Computed values

Q: What does rSCAN give for the S_N defect (site 2 of 2) in ScAl5N6 (C2/m, no. 12) (1 in 18) (remark: doubtful)?
A: The net spin magnetic moment per cell is 0.187 μ_B and the largest atomic spin magnetic moment is 0.053 μ_B.

Q: What does r2SCAN meta-GGA give for the Zr_Y defect in YAlO3 (Imma, no. 74) (1 in 8)?
A: The net spin magnetic moment per cell is 1 μ_B and the largest atomic spin magnetic moment is 0.670 μ_B.

Task: estimate the r2SCAN meta-GGA result for the Pb_Al defect (next to 4 As) in ordered AlP0.25As0.75 (Pmm2, no. 25) (6.25% Pb).
Answer: net spin magnetic moment per cell 0.924 μ_B and largest atomic spin magnetic moment 0.090 μ_B

Q: What does r2SCAN meta-GGA give for the O_N defect in Sr2NBr (R-3m, no. 166) (1 in 7) (remark: doubtful)?
A: The net spin magnetic moment per cell is 0.001 μ_B and the largest atomic spin magnetic moment is 0.000 μ_B.

Task: estimate the DFT-LDA result for the As_Se defect in ordered MgSe0.25Te0.75 (P-4m2, no. 115) (1 in 4).
Answer: net spin magnetic moment per cell 1 μ_B and largest atomic spin magnetic moment 0.304 μ_B

Task: estimate the B3LYP result for a neutral Li vacancy (next to 1 Bi, 10 Li and 3 Sb) in Li6SbBi (R-3m) (under -0.5% of biaxial strain in the (0001) plane ({111} on the underlying cubic axes), 32-atom cell) (remark: doubtful).
Answer: net spin magnetic moment per cell 0.248 μ_B and largest atomic spin magnetic moment 0.048 μ_B

Task: estimate the DFT (PBE) result for the V_Ti× defect (site 2 of 2) in TiSiO4 (P2, no. 3) (36-atom cell).
Answer: net spin magnetic moment per cell 4 μ_B and largest atomic spin magnetic moment 0.739 μ_B

Q: What does HSE03 give for the Cd_Sb defect (site 1 of 2) in a sheet of GeSb2Te4 (1 in 8) (remark: doubtful)?
A: The net spin magnetic moment per cell is 0.500 μ_B and the largest atomic spin magnetic moment is 0.035 μ_B.

Task: estimate the DFT-LDA result for the O_N defect in willemite-II Si3N4 (I-43d, no. 220) (1 in 16) (remark: doubtful).
Answer: net spin magnetic moment per cell 0.000 μ_B and largest atomic spin magnetic moment 0.000 μ_B

Q: What does r2SCAN meta-GGA give for the As_S× defect (next to 1 P) in Na6AsPS8 (P-4, no. 81) (32-atom cell)?
A: The net spin magnetic moment per cell is 0.999 μ_B and the largest atomic spin magnetic moment is 0.353 μ_B.

Q: What does DFT (PBE) give for the Sb_Si defect in Cs2SiF6 (Fm-3m, no. 225) (1 in 4)?
A: The net spin magnetic moment per cell is 1 μ_B and the largest atomic spin magnetic moment is 0.519 μ_B.

Task: estimate the PBE+D3(BJ) result for the As_Se defect (site 1 of 3) in InGa3Se3S (P3m1, no. 156) (1 in 12) (remark: doubtful: the moment doesn't fit the electron count, so bands are partly filled on this k-mesh).
Answer: net spin magnetic moment per cell 0.555 μ_B and largest atomic spin magnetic moment 0.042 μ_B

Task: estimate the PBEsol0 result for the N_O defect (next to 3 Na and 1 Te) in Na2TeO (P31m, no. 157) (16.7% N) (remark: doubtful: the moment doesn't fit the electron count, so bands are partly filled on this k-mesh).
Answer: net spin magnetic moment per cell 1.495 μ_B and largest atomic spin magnetic moment 0.591 μ_B

Q: What does PBE+D3 give for a neutral N interstitial in LiZnN (F-43m) (48-atom cell)?
A: The net spin magnetic moment per cell is 1.074 μ_B and the largest atomic spin magnetic moment is 0.426 μ_B.

Q: What does r2SCAN meta-GGA give for the Mo_V defect in ZnV2O6 (C2, no. 5) (1 in 8)?
A: The net spin magnetic moment per cell is 1 μ_B and the largest atomic spin magnetic moment is 0.306 μ_B.

Task: estimate the DFT-LDA result for the N_O defect (next to 2 Ti) in ordered Hf0.5Ti0.5O2 (Pmc2_1, no. 26) (12.5% N).
Answer: net spin magnetic moment per cell 1 μ_B and largest atomic spin magnetic moment 0.269 μ_B

Task: estimate the HSEsol result for the V_W× defect in WMoS2Se2 (P-6m2, no. 187) (24-atom cell) (remark: doubtful).
Answer: net spin magnetic moment per cell 0.000 μ_B

Q: What does AM05 give for B substituting for Be in NaBeSb (P63/mmc) (under -1.6% of biaxial strain in the (0001) plane, 1 in 8) (remark: doubtful: the moment doesn't fit the electron count, so bands are partly filled on this k-mesh)?
A: The net spin magnetic moment per cell is 0.778 μ_B and the largest atomic spin magnetic moment is 0.135 μ_B.

Task: estimate the DFT (PBEsol) result for Cl substituting for O (2-fold site) in ZnWO4 (P2/c) (1 in 16).
Answer: net spin magnetic moment per cell 1 μ_B and largest atomic spin magnetic moment 0.282 μ_B

Q: What does vdW-DF-cx give for As substituting for S in Li4SSe (R-3m) (14.3% As)?
A: The net spin magnetic moment per cell is 0.999 μ_B and the largest atomic spin magnetic moment is 0.295 μ_B.

Task: estimate the PBE+D3(BJ) result for the Al_Mo defect (next to 6 Se) in ordered MoSe1.5Te0.5 (P3m1, no. 156) (1 in 8) (remark: doubtful).
Answer: net spin magnetic moment per cell 0.476 μ_B and largest atomic spin magnetic moment 0.088 μ_B

Q: What does DFT (PBE) give for the V_Si× defect in thortveitite-type Y2Si2O7 (33-atom cell)?
A: The net spin magnetic moment per cell is 4 μ_B and the largest atomic spin magnetic moment is 0.906 μ_B.

Q: What does DFT (PBEsol) give for the N_O defect (3-fold site) in NaLiNb2O6 (R3, no. 146) (16.7% N)?
A: The net spin magnetic moment per cell is 1 μ_B and the largest atomic spin magnetic moment is 0.502 μ_B.

Q: What does BLYP give for the K_Ba defect in BaAlBO3F2 (P-62c, no. 190) (1 in 6)?
A: The net spin magnetic moment per cell is 1 μ_B and the largest atomic spin magnetic moment is 0.065 μ_B.

Q: What does revPBE give for the V_Cd× defect in zinc-blende CdO (32-atom cell)?
A: The net spin magnetic moment per cell is 1.997 μ_B and the largest atomic spin magnetic moment is 0.306 μ_B.

Q: What does DFT (PBE) give for the V_Mg× defect (site 3 of 8) in MgS (P3m1, no. 156) (64-atom cell)?
A: The net spin magnetic moment per cell is 2 μ_B and the largest atomic spin magnetic moment is 0.375 μ_B.

Q: What does PBE+D3(BJ) give for Sb substituting for Se (site 1 of 3) in Ga4Se3S (P3m1) (under +2% of biaxial strain in the (0001) plane, 1 in 12) (remark: doubtful)?
A: The net spin magnetic moment per cell is 0.207 μ_B and the largest atomic spin magnetic moment is 0.041 μ_B.

Task: estimate the SCAN result for the Se_Li× defect in chalcopyrite LiInSe2 (32-atom cell).
Answer: net spin magnetic moment per cell 1 μ_B and largest atomic spin magnetic moment 0.370 μ_B

Task: estimate the DFT-LDA result for the V_F× defect in LiF (32-atom cell).
Answer: net spin magnetic moment per cell 1 μ_B and largest atomic spin magnetic moment 0.114 μ_B

Task: estimate the RPBE result for the Ga_Sn defect in Sr2TiSnO6 (I4/m, no. 87) (1 in 4) (remark: doubtful).
Answer: net spin magnetic moment per cell 0.479 μ_B and largest atomic spin magnetic moment 0.047 μ_B

Task: estimate the r2SCAN meta-GGA result for the Ga_Sn defect in alpha-SnS (12.5% Ga) (remark: doubtful: the moment doesn't fit the electron count, so bands are partly filled on this k-mesh).
Answer: net spin magnetic moment per cell 0.873 μ_B and largest atomic spin magnetic moment 0.258 μ_B

Q: What does r2SCAN meta-GGA give for the Ga_Pb defect in scotlandite (PbSO3) (1 in 6)?
A: The net spin magnetic moment per cell is 1 μ_B and the largest atomic spin magnetic moment is 0.452 μ_B.